Calculated properties

Sr2HfPtO6 (C2/m), ε_biax = +3% in the (001) plane, all other strains zero by SevenNet-l3i5 (machine-learned potential) → strain energy 25.60 meV atom⁻¹, average in-plane stress (tensile positive) 9.660 GPa